Simulation summary

Compound; Symmetry; System; Theory; Result
Mg2Cu3Bi; R-3m, No. 166; -; MACE-MPA-0 (machine-learned potential); min. optical phonon freq. at Γ (imag. as negative) 58.61 cm⁻¹
wurtzite cadmium monosulfide; P63mc, No. 186; uniaxial [1-100] strain of -1.5%; HSE06; min. optical phonon freq. at Γ (imag. as negative) 44.94 cm⁻¹
Hf2SnSSe5; Cm; +3% uniaxial strain along [010]; vdW-DF2; min. optical phonon freq. at Γ (imag. as negative) 33.46 cm⁻¹
chalcopyrite cadmium germanium diphosphide; I-42d, No. 122; -1.5% uniaxial deformation along [001], cell otherwise fixed; HSE06; min. optical phonon freq. at Γ (imag. as negative) 65.48 cm⁻¹
CdZnSi2SbP3; P1, No. 1; 4 GPa; PBEsol; min. optical phonon freq. at Γ (imag. as negative) 56.76 cm⁻¹
ZnTlAlS4; I-4, No. 82; -; PET-OMAD-S (machine-learned potential); "min. optical phonon freq. at Γ (imag. as negative) 75.29 cm⁻¹; lattice thermal conductivity at 300 K, averaged over x, y and z 5.596 W/(m·K); κL perpendicular to c at 300 K 5.778 W/(m·K); c-axis κ_lat at 300 K 5.230 W/(m·K); isotopically pure lattice thermal conductivity κ_pure at 300 K, averaged over x, y and z 5.701 W/(m·K)"
GaAl2As2P; Cm, No. 8; -; PBEsol; "min. optical phonon freq. at Γ (imag. as negative) 84.07 cm⁻¹; relative permittivity εr (electronic contribution, averaged over directions) 10.10; lattice thermal conductivity at 300 K, averaged over x, y and z 28.44 W/(m·K); isotopically pure lattice thermal conductivity κ_pure at 300 K, averaged over x, y and z 28.82 W/(m·K); zero-frequency electronic refractive index (directional average) 3.178"
IrNiSn4; P4/mmm, No. 123; -; r²SCAN; min. optical phonon freq. at Γ (imag. as negative) 82.64 cm⁻¹
LaNi2Si; Pmmn; -; PBEsol; min. optical phonon freq. at Γ (imag. as negative) 69.11 cm⁻¹
Nb2AlSb3; P-4m2, No. 115; -; PBEsol; min. optical phonon freq. at Γ (imag. as negative) 95.73 cm⁻¹
Mg2PN3; Cmc21; -; r²SCAN; "min. optical phonon freq. at Γ (imag. as negative) 244.1 cm⁻¹; lattice thermal conductivity at 300 K, averaged over x, y and z 28.40 W/(m·K); isotopically pure lattice thermal conductivity κ_pure at 300 K, averaged over x, y and z 29.15 W/(m·K)"
Sc2Co3Ga; R-3m; -; CHGNet 0.3.0 (machine-learned potential); min. optical phonon freq. at Γ (imag. as negative) -28.29 cm⁻¹
Ba2LaNbO6; I4/m, No. 87; +1.6% uniaxial deformation along [100], cell otherwise fixed; PET-OMAD-S (machine-learned potential); min. optical phonon freq. at Γ (imag. as negative) -81.19 cm⁻¹
Ta4Ru3Al; P4/mmm; -; PET-OMAD-S (machine-learned potential); min. optical phonon freq. at Γ (imag. as negative) 55.28 cm⁻¹
B2 RhAl; Pm-3m; -1% biaxial strain in the (110) plane; CHGNet 0.3.0 (machine-learned potential); min. optical phonon freq. at Γ (imag. as negative) 123.0 cm⁻¹
Cd6Te5Se; Cm; +2.25% biaxial strain in the (010) plane, other dimensions held; MACE-MPA-0 (machine-learned potential); min. optical phonon freq. at Γ (imag. as negative) 28.32 cm⁻¹